{"compound": "2H-WSe2", "space_group": "P63/mmc", "system": "N on Se's site, 2H polytype, at the measured lattice, charge 0, C3v symmetry", "method": "DFT-r2SCAN", "mean separation of the defect's nitrogen atom from 3 neighbouring tungsten atoms [Å]": 2.005, "net μ_spin [μ_B]": 1}